Computed values

r2SCAN+rVV10 run on one Pd atom on suspended single-layer h-BN with a 21.8° tilt GB made of 5-7 rings, N-N bonded, where it lands from below finished: QTAIM charge of Pd = 0.08 e, Hirshfeld atomic spin moment, Pd = 0.00 μB, total magnetization = 0 μB, nearest-neighbour Pd–N distance = 2.14 Å, nearest-neighbour Pd–B distance = 2.29 Å
r2SCAN+rVV10 run on lone palladium adatom on suspended monolayer 1H-MoS2 with one Mo and three of its coordinating S atoms missing, cut from the upper surface, where it lands from below finished: QTAIM charge of Pd = 0.13 e, Hirshfeld atomic spin moment, Pd = 0.00 μB, total magnetization = 0 μB, nearest-neighbour Pd–S distance = 2.30 Å, nearest-neighbour Pd–Mo distance = 2.71 Å